First-principles data

compound	system	theory	remark	result
gaseous AlO(OH)	name: hydroxooxoaluminium	CCSD(T)//ωB97X-D3(BJ)	not checked against measurements	vertical ionization energy 10.06 eV; adiabatic ionization energy 9.76 eV; vertical electron affinity 0.74 eV; adiabatic electron affinity 1.22 eV; anion vertical detachment energy 1.99 eV
gaseous GeCl2(NMe3)	name: dichloro(trimethylamine)germanium	PBE0-D3(BJ)//ωB97X-D3(BJ)	not checked against measurements	vertical ionization energy 8.67 eV; adiabatic ionization energy 8.09 eV; adiabatic electron affinity (the anion is in loosely held pieces) 0.54 eV; anion vertical detachment energy (the anion is in loosely held pieces) 1.83 eV
gaseous Ir(NO)	name: nitrosyliridium	r2SCAN-D4//ωB97X-D3(BJ)	not checked against measurements; the double hybrid and the other functionals disagree; includes a large, rough spin-orbit shift	vertical ionization energy 8.31 eV; adiabatic ionization energy 8.24 eV
gaseous CrCl	name: chromium monochloride	CCSD(T)//ωB97X-D3(BJ)	not checked against measurements	vertical ionization energy 8.30 eV; adiabatic ionization energy 8.20 eV; vertical electron affinity 1.05 eV
gaseous InMe3(OH2)	name: aquatrimethylindium	ωB97M-V//ωB97X-D3(BJ)	not checked against measurements	vertical ionization energy 8.70 eV; adiabatic ionization energy 7.55 eV; adiabatic electron affinity (the anion is in loosely held pieces) 0.15 eV; anion vertical detachment energy (the anion is in loosely held pieces) 1.36 eV
gaseous PS2	name: phosphorus disulfide	B2GP-PLYP-D3(BJ)//ωB97X-D3(BJ)	not checked against measurements	vertical ionization energy 9.44 eV; adiabatic ionization energy (the cation is rearranged) 8.54 eV; vertical electron affinity 2.49 eV; adiabatic electron affinity 3.00 eV; anion vertical detachment energy 3.24 eV
gaseous BF2(NH3)	name: amminedifluoroboron	PBE0-D3(BJ)//ωB97X-D3(BJ)	not checked against measurements	vertical ionization energy 7.17 eV; adiabatic electron affinity (the anion is in loosely held pieces) 0.45 eV; anion vertical detachment energy (the anion is in loosely held pieces) 1.80 eV
gaseous Ta(NtBu)(OH)2	name: (tert-butylimido)dihydroxotantalum	ωB97M-V//ωB97X-D3(BJ)	not checked against measurements	vertical ionization energy 7.43 eV; adiabatic ionization energy 6.94 eV; vertical electron affinity 0.78 eV; adiabatic electron affinity 0.89 eV; anion vertical detachment energy 0.97 eV
gaseous RuOI	name: iodooxoruthenium	ωB97M-V//ωB97X-D3(BJ)	not checked against measurements; a ground state's spin is unsure; spin-contaminated; lacks the spin-orbit correction	vertical ionization energy 9.24 eV
gaseous MoCl(CO)4	name: tetracarbonylchloromolybdenum	r2SCAN-D4//ωB97X-D3(BJ)	not checked against measurements	vertical ionization energy 8.51 eV; vertical electron affinity 3.17 eV; adiabatic electron affinity 3.59 eV; anion vertical detachment energy 3.83 eV
gaseous SO	name: sulfur monoxide	ωB97M-V//ωB97X-D3(BJ)	not checked against measurements	vertical ionization energy 10.43 eV; adiabatic ionization energy 10.29 eV; vertical electron affinity 0.96 eV; anion vertical detachment energy 1.29 eV
gaseous SiH3(NEt2)	name: (diethylamino)silane	PBE0-D3(BJ)//ωB97X-D3(BJ)	not checked against measurements	vertical ionization energy 8.12 eV; adiabatic ionization energy 7.69 eV
gaseous CFBrI	name: bromofluoroiodomethyl radical	ωB97M-V//ωB97X-D3(BJ)	not checked against measurements	vertical ionization energy 8.45 eV; vertical electron affinity 1.03 eV; adiabatic electron affinity 2.41 eV; anion vertical detachment energy 3.39 eV
gaseous Sn(SH)2	name: bis(sulfanyl)tin	PBE0-D3(BJ)//ωB97X-D3(BJ)	not checked against measurements	vertical ionization energy 8.95 eV; adiabatic ionization energy 8.72 eV; vertical electron affinity 0.85 eV; adiabatic electron affinity 1.18 eV; anion vertical detachment energy 1.51 eV
gaseous WSF	name: fluorosulfidotungsten	ωB97M-V//ωB97X-D3(BJ)	not checked against measurements	vertical ionization energy 9.20 eV; adiabatic ionization energy 8.48 eV; vertical electron affinity 2.06 eV
gaseous FeH(CO)3	name: tricarbonylhydridoiron	B2GP-PLYP-D3(BJ)//ωB97X-D3(BJ)	not checked against measurements	vertical ionization energy 8.56 eV; adiabatic ionization energy 8.37 eV; vertical electron affinity 1.26 eV